With r2SCAN+rVV10, we obtain for the chalcopyrite beryllium silicon nitride (110) surface a surface energy of 2.96 J/m^2. With r2SCAN meta-GGA, we obtain for the (10-14) face of Mg3N2 (magnesium nitride) in #167 a surface energy of 1.71 J/m^2. With r2SCAN meta-GGA, we obtain for the Ta2NiBe3 (02-21) surface in #166 a surface energy of 2.69 J/m^2. With r2SCAN meta-GGA, we obtain for the Bi8Zr3Ti5O28 (010) surface in #1 a surface energy of 0.78 J/m^2. With r2SCAN+U, we obtain for the (01-13) surface of Ni2Cr2Ge2O9 in P-3c1 (remark: may be polar) a surface energy of 1.72 J/m^2. With r2SCAN+rVV10, we obtain for the Te3Se3 (40-41) surface in #146 a surface energy of 0.31 J/m^2. With r2SCAN+rVV10, we obtain for the TlIn2I3 (10-12) surface in #164 a surface energy of 0.24 J/m^2. Calculations on the Pb3ZnO4 (221) surface in #217 with r2SCAN meta-GGA yield a surface energy of 0.03 J/m^2. Calculations on the (201) surface of LaSiAs2P in P21 with r2SCAN meta-GGA yield a surface energy of 0.62 J/m^2. Calculations on the Ta3Zn3N (110) surface in #227 with r2SCAN meta-GGA yield a surface energy of 2.44 J/m^2. Calculations on the (100) surface of Mg3Ir4Al in Im-3m with DFT (PBEsol) yield a surface energy of 2.27 J/m^2. Calculations on the (110) face of SrLaAlO4 (strontium lanthanum aluminate) in #107 with r2SCAN meta-GGA yield a surface energy of 1.32 J/m^2. With r2SCAN+U, we obtain for the (100) surface of MnTiSiO5 in C2/c a surface energy of 0.87 J/m^2. Calculations on the chalcopyrite copper aluminum disulfide (101) surface in #122 with r2SCAN meta-GGA yield a surface energy of 0.63 J/m^2. With r2SCAN meta-GGA, we obtain for the (010) surface of CuB6Se2 in C2/c a surface energy of 0.42 J/m^2. With r2SCAN meta-GGA, we obtain for the Rh6Sn5Bi (011) surface in #11 a surface energy of 1.33 J/m^2. Calculations on the Cu6ZnGe2 (10-10) surface in #189 with r2SCAN meta-GGA yield a surface energy of 0.98 J/m^2. Calculations on the Ca7Pd3O12 (10-1) surface in #5 with r2SCAN meta-GGA yield a surface energy of 1.29 J/m^2. With r2SCAN+rVV10, we obtain for the SiS2F12 (211) surface in #58 a surface energy of 0.28 J/m^2. With r2SCAN meta-GGA, we obtain for the (100) surface of MgZn3Be4Te8 in P-4 a surface energy of 0.54 J/m^2. Calculations on the (100) face of gadolinium aluminum garnet (Gd3Al5O12) with r2SCAN meta-GGA (remark: may be polar) yield a surface energy of 2.39 J/m^2. With r2SCAN meta-GGA, we obtain for the (01-12) surface of Pb2ScSbO6 in R3 a surface energy of 1.01 J/m^2. With r2SCAN meta-GGA, we obtain for the Hf5BN4 (110) surface in #87 a surface energy of 2.14 J/m^2. Calculations on the MgZr4N6 (11-1) surface in #12 with r2SCAN meta-GGA yield a surface energy of 1.41 J/m^2.